Calculated properties

At the r²SCAN level, tetragonal HfInNb2 (P4/mmm) shows a mass density of 10.18 g/cc, an average nearest-neighbour interatomic distance of 2.902 angstrom, a unit cell dimension a of 4.105 angstrom, a unit cell dimension c of 4.637 angstrom and a mean Nb-site bond distance (CN = 12) of 3.032 angstrom. At the GGA-PBEsol level, rhombohedral Hg2MgSe4Zn (R3m) shows a mass density of 6.303 g/cc, an average nearest-neighbour interatomic distance of 2.548 angstrom, a unit cell dimension a of 4.222 angstrom, a unit cell dimension c of 41.31 angstrom and a mean Se-site bond distance (CN = 4) of 2.587 angstrom. At the GGA-PBEsol level, tetragonal CoIrOs4Si2 (P-4m2) shows a mass density of 16.98 g/cc, an average nearest-neighbour interatomic distance of 2.609 angstrom, a unit cell dimension a of 3.738 angstrom, a unit cell dimension c of 7.476 angstrom and a mean first-shell distance at the Os site of 2.733 angstrom. According to GGA-PBEsol, monoclinic CuInSe3Zn (Cm) has a mass density of 5.644 g/cc, an average nearest-neighbour interatomic distance of 2.430 angstrom, a unit cell dimension a of 13.44 angstrom, a cell parameter along the b axis of 4.066 angstrom, a unit cell dimension c of 5.715 angstrom and a β (conventional cell) of 115.1 °.